Ga₁₆AsN₁₅(111) (space group Im-3m, no. 229) by r2SCAN => surface energy per unit area 0.44 J/m2
Ti3Mn2Rh (space group P4/mmm), (101) surface by r2SCAN => surface energy per unit area 2.17 J/m2
HoGeSi(061) (space group Cmcm, no. 63) by r2SCAN => surface energy per unit area 0.86 J/m2
Be₁₅FeO₁₆(010) (space group Cm, no. 8) by r2SCAN => surface energy per unit area 2.55 J/m2
Sr₃Pd₂P₃(041) (space group Cmcm, no. 63) by r2SCAN => surface energy per unit area 0.84 J/m2
ordered Cd₀.₂₅Zn₀.₇₅S(110) (space group P-43m, no. 215) by r2SCAN+rVV10 => surface energy per unit area 0.65 J/m2
MnNi₄Ga₃(001) (space group P4/mmm, no. 123) by r2SCAN => surface energy per unit area 1.90 J/m2
Co₈Ir(100) (space group I4/mmm, no. 139) by r2SCAN => surface energy per unit area 2.53 J/m2
LiPdSi(10-10) (space group P6₃/mmc, no. 194) by r2SCAN => surface energy per unit area 0.94 J/m2
Zn3Ti2O7 (space group Cmc21), (100) surface by r2SCAN => surface energy per unit area 1.02 J/m2
hexagonal Pd2Ge (space group P-62m), (20-21) surface by RPBE => surface energy per unit area 0.98 J/m2
HfIrCu (space group Cmcm), (131) surface by r2SCAN => surface energy per unit area 2.15 J/m2
AgMg₂AlSe₄(110) (space group Pmn2₁, no. 31) by r2SCAN => surface energy per unit area 0.38 J/m2
Sr₄MnTi₃O₁₂(211) (space group Im-3m, no. 229) by r2SCAN => surface energy per unit area 1.28 J/m2
NiGaSi(110) (space group F-43m, no. 216), non-spin-polarized by r2SCAN => surface energy per unit area 1.50 J/m2
TiW₃₁(111) (space group Fm-3m, no. 225) by r2SCAN => surface energy per unit area 3.80 J/m2
Th5Pd2 (space group C2/c), (100) surface by r2SCAN => surface energy per unit area 1.25 J/m2
Sc2GeTe4 (space group C2/m), (100) surface by r2SCAN+rVV10 (remark: may be polar) => surface energy per unit area 0.51 J/m2
B2 CaTe(100) by r2SCAN+rVV10 (remark: may be polar) => surface energy per unit area 1.51 J/m2
RhGe₁₅Te₈Se₈(03-2) (space group P1, no. 1) by r2SCAN => surface energy per unit area 0.22 J/m2
ZrSi₂(130) (space group Cmcm, no. 63) by r2SCAN => surface energy per unit area 1.55 J/m2
ordered Mg₀.₄Cd₀.₆Se(100) (space group I-4m2, no. 119) by r2SCAN+rVV10 => surface energy per unit area 0.54 J/m2
BaSr₄Ti₅O₁₅(201) (space group P4/mmm, no. 123) by r2SCAN => surface energy per unit area 1.29 J/m2
Pb7CdTi12O32 (space group Cm), (010) surface by r2SCAN+rVV10 => surface energy per unit area 1.24 J/m2
hexagonal TaSi₂(10-11) by r2SCAN => surface energy per unit area 1.99 J/m2
LuRuB₂(201) (space group Pnma, no. 62) by PBEsol => surface energy per unit area 2.61 J/m2
NbMo(111) (space group Fd-3m, no. 227) by r2SCAN => surface energy per unit area 2.96 J/m2
CaTiMo(PO₄)₃(11-26) (space group R3c, no. 161) by r2SCAN+U (remark: perhaps lowered by a distortion) => surface energy per unit area 0.93 J/m2
Ba₁₇GaCr₁₂S₃₆(101) (space group P1, no. 1) by r2SCAN (remark: may be polar) => surface energy per unit area 0.66 J/m2
La2Pd3Cd (space group Pnma), (111) surface by r2SCAN => surface energy per unit area 1.05 J/m2
Sc₃CO₂(10-1) (space group C2/m, no. 12) by r2SCAN => surface energy per unit area 1.35 J/m2
GeC6P2H18Cl4 (space group P21/c), (012) surface by r2SCAN+rVV10 => surface energy per unit area 0.16 J/m2